Simulation summary

Q: What does r2SCAN give for La2MnIr4Ga3 (space group P-4m2)?
A: The plasma frequency is 2.51 eV, the rms Fermi velocity is 3.75 ×10⁵ m/s, the resistivity times mean free path is 31.0 ×10⁻¹⁶ Ω m², the lowest plasma frequency is 2.32 eV, the highest plasma frequency is 2.60 eV and the resistivity times mean free path along best axis is 29.8 ×10⁻¹⁶ Ω m².

Q: What does r2SCAN give for tetragonal Ga4Mg3Ca (space group P4/mmm)?
A: The nearest neighbours (Mg–Ga) is 2.86 Å and the nearest neighbours (Ca–Ga) is 3.06 Å.